{"compound": "AlCl on Al/Rh-terminated RhAl(110) in the presence of preadsorbed phosphorus (7.9 × 10¹⁴ atoms/cm²)", "system": "1.01 nm² cell", "method": "rev-vdW-DF2", "remark": "the surface itself rearranges; the layer rearranges into a lower form than its reference; the search may have missed a lower arrangement of the layer", "shortest Al–P bond length between adsorbate and surface [Å]": 2.41, "shortest Al–Rh bond length between adsorbate and surface [Å]": 2.59, "nearest-neighbor distance from adsorbate Al to surface Al [Å]": 2.86, "d(Al–Cl) in the adsorbate [Å]": 2.14}